Q: What does r2SCAN give for La2MgNi3Sb4 [No. 115]?
A: The Mg quadrupolar coupling constant CQ (absolute value) is 1.71 MHz and the position of the highest-frequency peak in the magnesium NQR spectrum is 0.513 MHz.

Q: What does r2SCAN give for Gd2Ni2Sn [No. 65]?
A: The Ni quadrupolar coupling constant CQ (absolute value) is 25.6 MHz, the position of the highest-frequency peak in the nickel NQR spectrum is 13.2 MHz, the principal component of the electric field gradient at the tin site is -11.4 ×10²¹ V/m² and the EFG asymmetry parameter η at the Sn site is 0.64.

Task: estimate the r2SCAN+U result for Ba2CoNbO6 [No. 139].
Answer: Co quadrupolar coupling constant CQ (absolute value) 116 MHz, position of the highest-frequency peak in the cobalt NQR spectrum 24.8 MHz, principal component of the electric field gradient at the niobium site 8.13 ×10²¹ V/m², EFG asymmetry parameter η at the Nb site 0.01, Nb quadrupolar coupling constant CQ (absolute value) 62.9 MHz and position of the highest-frequency peak in the niobium NQR spectrum 10.5 MHz

Q: What does r2SCAN give for CaBiO2F [No. 11]?
A: The Bi quadrupolar coupling constant CQ (absolute value) is 622 MHz, the position of the highest-frequency peak in the bismuth NQR spectrum is 103 MHz, the principal component of the electric field gradient at the fluorine site is 1.54 ×10²¹ V/m² and the EFG asymmetry parameter η at the F site is 0.06.

Q: What does r2SCAN give for La2RuIr3Sb4 [No. 115]?
A: The Ru quadrupolar coupling constant CQ (absolute value) is 84.5 MHz and the position of the highest-frequency peak in the ruthenium NQR spectrum is 25.3 MHz.

Task: estimate the r2SCAN result for Hf2ZrNiCu2Ga3 [Amm2].
Answer: Zr quadrupolar coupling constant CQ (absolute value) 35.0 MHz, position of the highest-frequency peak in the zirconium NQR spectrum 10.1 MHz, principal component of the electric field gradient at the nickel site -2.59 ×10²¹ V/m², EFG asymmetry parameter η at the Ni site 0.03, Ni quadrupolar coupling constant CQ (absolute value) 10.1 MHz and position of the highest-frequency peak in the nickel NQR spectrum 5.06 MHz

Q: What does r2SCAN give for RbBi(SCN)4 [No. 18]?
A: The Bi quadrupolar coupling constant CQ (absolute value) is 261 MHz and the position of the highest-frequency peak in the bismuth NQR spectrum is 42.7 MHz.

Task: estimate the r2SCAN result for HfV2Ni9 [No. 123].
Answer: V quadrupolar coupling constant CQ (absolute value) 0.340 MHz and position of the highest-frequency peak in the vanadium NQR spectrum 0.073 MHz

Q: What does r2SCAN+U give for PaTaVO6 [No. 163]?
A: The V quadrupolar coupling constant CQ (absolute value) is 0.790 MHz, the position of the highest-frequency peak in the vanadium NQR spectrum is 0.169 MHz, the principal component of the electric field gradient at the oxygen site is 2.63 ×10²¹ V/m², the EFG asymmetry parameter η at the O site is 0.90, the O quadrupolar coupling constant CQ (absolute value) is 1.63 MHz and the position of the highest-frequency peak in the oxygen NQR spectrum is 0.438 MHz.

Q: What does r2SCAN give for Ba2Pd2Au15 [No. 166]?
A: The Pd quadrupolar coupling constant CQ (absolute value) is 54.4 MHz and the position of the highest-frequency peak in the palladium NQR spectrum is 16.3 MHz.

Q: What does r2SCAN give for Sr6Cr9O2S22 [No. 148]?
A: The O quadrupolar coupling constant CQ (absolute value) is 1.29 MHz and the position of the highest-frequency peak in the oxygen NQR spectrum is 0.388 MHz.

Q: What does r2SCAN+rVV10 give for Cs2ThI8 [No. 12]?
A: The Th quadrupolar coupling constant CQ (absolute value) is 544 MHz and the position of the highest-frequency peak in the thorium NQR spectrum is 152 MHz.

Q: What does r2SCAN+U+rVV10 give for BaMnCl6 [C2/c]?
A: The Mn quadrupolar coupling constant CQ (absolute value) is 15.7 MHz and the position of the highest-frequency peak in the manganese NQR spectrum is 4.68 MHz.

Task: estimate the r2SCAN+rVV10 result for C2H8AgAsF6N2 [No. 62].
Answer: As quadrupolar coupling constant CQ (absolute value) 6.28 MHz, position of the highest-frequency peak in the arsenic NQR spectrum 3.14 MHz, principal component of the electric field gradient at the nitrogen site -5.99 ×10²¹ V/m², EFG asymmetry parameter η at the N site 0.43, N quadrupolar coupling constant CQ (absolute value) 2.96 MHz and position of the highest-frequency peak in the nitrogen NQR spectrum 2.54 MHz

Task: estimate the r2SCAN+U result for Sr6NiRu2O12 [C2/m].
Answer: Ru quadrupolar coupling constant CQ (absolute value) 8.92 MHz and position of the highest-frequency peak in the ruthenium NQR spectrum 2.39 MHz

Q: What does r2SCAN+U give for K2FeF5·H2O [No. 15]?
A: The H quadrupolar coupling constant CQ (absolute value) is 0.210 MHz and the position of the highest-frequency peak in the hydrogen NQR spectrum is 0.165 MHz.

Q: What does r2SCAN give for CaNi2SiAs [I4mm]?
A: The Ni quadrupolar coupling constant CQ (absolute value) is 4.18 MHz, the position of the highest-frequency peak in the nickel NQR spectrum is 2.15 MHz, the principal component of the electric field gradient at the silicon site is 3.99 ×10²¹ V/m², the EFG asymmetry parameter η at the Si site is 0.00, the principal component of the electric field gradient at the arsenic site is 9.99 ×10²¹ V/m² and the EFG asymmetry parameter η at the As site is 0.00.

Q: What does r2SCAN+rVV10 give for TlAgIn2Cl8 [R-3]?
A: The In quadrupolar coupling constant CQ (absolute value) is 12.8 MHz and the position of the highest-frequency peak in the indium NQR spectrum is 2.14 MHz.

Q: What does r2SCAN give for NaGaCl2F2 [No. 63]?
A: The Ga quadrupolar coupling constant CQ (absolute value) is 11.6 MHz, the position of the highest-frequency peak in the gallium NQR spectrum is 6.39 MHz, the principal component of the electric field gradient at the chlorine site is 18.2 ×10²¹ V/m², the EFG asymmetry parameter η at the Cl site is 0.20, the Cl quadrupolar coupling constant CQ (absolute value) is 35.9 MHz and the position of the highest-frequency peak in the chlorine NQR spectrum is 18.1 MHz.

Task: estimate the r2SCAN result for ZnBeF4 [I-4].
Answer: Be quadrupolar coupling constant CQ (absolute value) 0.0099 MHz, position of the highest-frequency peak in the beryllium NQR spectrum 0.0049 MHz, principal component of the electric field gradient at the fluorine site 9.82 ×10²¹ V/m² and EFG asymmetry parameter η at the F site 0.35

Q: What does r2SCAN give for NiGaS2 [R3m]?
A: The Ga quadrupolar coupling constant CQ (absolute value) is 25.2 MHz and the position of the highest-frequency peak in the gallium NQR spectrum is 12.6 MHz.

Task: estimate the r2SCAN result for NaCa2C3H [No. 127].
Answer: Ca quadrupolar coupling constant CQ (absolute value) 1.82 MHz, position of the highest-frequency peak in the calcium NQR spectrum 0.373 MHz, principal component of the electric field gradient at the hydrogen site 0.35 ×10²¹ V/m², EFG asymmetry parameter η at the H site 0.00, H quadrupolar coupling constant CQ (absolute value) 0.024 MHz and position of the highest-frequency peak in the hydrogen NQR spectrum 0.018 MHz

Q: What does r2SCAN give for Ba2LaAg5S6 [No. 12]?
A: The La quadrupolar coupling constant CQ (absolute value) is 17.9 MHz and the position of the highest-frequency peak in the lanthanum NQR spectrum is 3.50 MHz.

Task: estimate the r2SCAN result for CoPtCu [No. 129].
Answer: Cu quadrupolar coupling constant CQ (absolute value) 0.321 MHz and position of the highest-frequency peak in the copper NQR spectrum 0.161 MHz

Q: What does r2SCAN give for Sc2Ni2Rh4B [No. 139]?
A: The Ni quadrupolar coupling constant CQ (absolute value) is 2.27 MHz, the position of the highest-frequency peak in the nickel NQR spectrum is 1.14 MHz, the principal component of the electric field gradient at the rhodium site is -5.91 ×10²¹ V/m², the EFG asymmetry parameter η at the Rh site is 0.51, the principal component of the electric field gradient at the boron site is 0.37 ×10²¹ V/m² and the EFG asymmetry parameter η at the B site is 0.00.

Q: What does r2SCAN give for Pt2InGe [No. 57]?
A: The Ge quadrupolar coupling constant CQ (absolute value) is 29.3 MHz and the position of the highest-frequency peak in the germanium NQR spectrum is 4.67 MHz.

Q: What does r2SCAN give for LaRu2C2 [No. 70]?
A: The Ru quadrupolar coupling constant CQ (absolute value) is 51.5 MHz, the position of the highest-frequency peak in the ruthenium NQR spectrum is 14.3 MHz, the principal component of the electric field gradient at the carbon site is -1.56 ×10²¹ V/m² and the EFG asymmetry parameter η at the C site is 0.77.

Task: estimate the r2SCAN result for Ca2CuZn3Ge4 [P-4m2].
Answer: Cu quadrupolar coupling constant CQ (absolute value) 4.25 MHz and position of the highest-frequency peak in the copper NQR spectrum 2.13 MHz

Task: estimate the r2SCAN+rVV10 result for C18H24K2O8S2 [No. 2].
Answer: S quadrupolar coupling constant CQ (absolute value) 0.995 MHz and position of the highest-frequency peak in the sulfur NQR spectrum 0.567 MHz

Task: estimate the r2SCAN result for Sc3PtGa2AlGe2 [No. 38].
Answer: Al quadrupolar coupling constant CQ (absolute value) 8.10 MHz, position of the highest-frequency peak in the aluminum NQR spectrum 2.34 MHz, principal component of the electric field gradient at the germanium site -8.70 ×10²¹ V/m², EFG asymmetry parameter η at the Ge site 0.39, Ge quadrupolar coupling constant CQ (absolute value) 41.2 MHz and position of the highest-frequency peak in the germanium NQR spectrum 6.79 MHz

Task: estimate the r2SCAN+rVV10 result for RbSrCl3 [No. 62].
Answer: Sr quadrupolar coupling constant CQ (absolute value) 4.74 MHz and position of the highest-frequency peak in the strontium NQR spectrum 0.737 MHz

Q: What does r2SCAN give for TaNb2Ir [No. 131]?
A: The Nb quadrupolar coupling constant CQ (absolute value) is 71.6 MHz and the position of the highest-frequency peak in the niobium NQR spectrum is 11.9 MHz.